Compound; Space group; Method; Remark; Highest zone-center phonon frequency [cm⁻¹]
Ta2NbCN2; Amm2, No. 38; MACE-MPA-0 (machine-learned potential); without LO-TO splitting; 568
NiHgAl4; R-3m, No. 166; MACE-MPA-0 (machine-learned potential); without LO-TO splitting; 300
BeGeAs2; R3m; PBEsol; without LO-TO splitting; 530
VWN2; P-6m2, No. 187; PET-MAD-S 1.6 (machine-learned potential); without LO-TO splitting; 569